Computed values

r2SCAN on r2SCAN+rVV10 geometries predicts that a surface Ga atom (bonded to 4 O, and to O of the adsorbate; 2.2 Å below the adsorbate-free surface's top heavy atom) beside the adsorbed product of the step O-HfCl3* + H2O → O-HfCl2(OH)* + HCl (earlier: HfCl4 binds at O-H and loses Cl as HCl) on amorphous InGaZnO4 surface at a coverage of 6.9 OH per nm² (at a coverage of 0.86/nm²) (remark: one small patch, and a learned potential made the glass; the surface is metastable, as it has a lower form; the product may have lower forms) has a Bader charge on Ga in the ground state of 1.95 e and a Bader charge of Ga with the core hole (hole charge included) of 2.34 e.

r2SCAN on r2SCAN+rVV10 geometries predicts that a surface Ga atom (bonded to 3 N, and to Cl of the adsorbate; level with the adsorbate-free surface's top heavy atom; one of 2 alike) beside intact adsorbed ZrCl4 on clean GaN(10-10) surface (at a coverage of 1.01/nm²) has a Bader charge on Ga in the ground state of 1.59 e and a Bader charge of Ga with the core hole (hole charge included) of 1.88 e.

r2SCAN predicts that a defect pair of S at the O position and Be at the Ga position in beta-gallium(III) oxide (defect charge +3, 4-fold O site (O–Ga 1.87–2.07 Å) and 6-fold Ga site (Ga–O 1.94–2.07 Å)) has an average net Bader charge of 2 gallium atoms at a distance of 3.2 Å from the defect centre of 1.98 e, a Bader charge of one O atom 3.6 Å from the defect center of -1.28 e, an average net Bader charge of 2 gallium atoms at a distance of 3.8 Å from the defect centre of 1.90 e, a Bader charge of one O atom 3.8 Å from the defect center of -1.29 e and a Bader charge of one O atom 3.9 Å from the defect center of -1.31 e.

r2SCAN on r2SCAN+rVV10 geometries gives a Ga atom (bonded to 3 C, and to O of the surface) of intact adsorbed GaEt3 on pristine (001) facet of m-HfO2 (at a coverage of 0.95/nm²) (remark: the surface is metastable, as it has a lower form) a Bader charge on Ga in the ground state of 1.33 e, a Bader charge of Ga with the core hole (hole charge included) of 1.60 e and a gain in QTAIM electron population of the adsorbate due to the core hole (exaggerates the charge transfer) of 0.21.

r2SCAN predicts that a defect pair of the As vacancy and Te at the As position in zincblende gallium arsenide (q = +2) has a Bader charge of one Ga atom 1.6 Å from the defect center of 0.38 e, an average net Bader charge of 2 gallium atoms at a distance of 3.4 Å from the defect centre of 0.65 e, an average net Bader charge of 2 arsenic atoms at a distance of 3.4 Å from the defect centre of -0.67 e, an average net Bader charge of 2 gallium atoms at a distance of 3.5 Å from the defect centre of 0.61 e, an average net Bader charge of 2 arsenic atoms at a distance of 3.6 Å from the defect centre of -0.65 e and a Bader charge of one Ga atom 3.8 Å from the defect center of 0.49 e.

r2SCAN predicts that a single interstitial Ga atom in a-Ti35Al15N50 (seeded in the largest open-volume sites and relaxed, site-averaged) (remark: a learned potential made the glass) has a net Bader charge on Ga at the saddle point of the lowest-barrier jump of 0.29 e, a V_Bader(Ga) at the lowest-barrier saddle point of 15.8 Å³, an on-site magnetic moment of gallium at the saddle point of the lowest-activation-energy hop of 0 μB and a distance between Ga and the closest neighboring atom at the saddle point of the lowest-barrier jump of 2.02 Å.

r2SCAN predicts that a defect pair of Ga at the Zr position and Ga at the Zr position in monoclinic zirconium dioxide (charge 0, atom: Ga with 5 O at 1.88 to 2.35 Å, part of the defect) has a ground-state Bader charge of Ga of 1.97 e.

r2SCAN gives a defect pair of S at the P position and N at the P position in 3C-gallium phosphide (q = +1) a Bader charge of one Ga atom 1.3 Å from the defect center of 1.04 e, an average net Bader charge of 2 gallium atoms at a distance of 2.8 Å from the defect centre of 0.97 e, an average net Bader charge of 2 gallium atoms at a distance of 3.1 Å from the defect centre of 0.86 e, an average net Bader charge of 2 phosphorus atoms at a distance of 3.2 Å from the defect centre of -0.80 e, an average net Bader charge of 2 phosphorus atoms at a distance of 3.3 Å from the defect centre of -0.80 e and a Bader charge of one Ga atom 3.8 Å from the defect center of 0.96 e.

r2SCAN gives Ga migration by the vacancy mechanism in Ni3Si [Pm-3m] (on Ni's site, paired with a vacancy of Ni) a net Bader charge of the Ga atom in the transition state of 0.35 e, a magnetic moment of Ga at the transition state of 0 μB, a V_rel (saddle point) of 2.8 Å³, a minimum Ga-Ni distance at the transition state of 2.31 Å and a minimum Ga-Si distance at the transition state of 2.60 Å.

r2SCAN on r2SCAN+rVV10 geometries gives a Ga atom (in BrGa; bonded to Br, and to 3 Cu of the surface) of reacted GaBr3 (split into BrGa (on Cu) and 2 × Br (on Cu)) on clean Cu(111) (at a coverage of 1.14/nm²) (remark: other products may be lower) a Bader charge on Ga in the ground state of 0.65 e, a Bader charge of Ga with the core hole (hole charge included) of 0.52 e and a gain in QTAIM electron population of the adsorbate due to the core hole (exaggerates the charge transfer) of 1.09.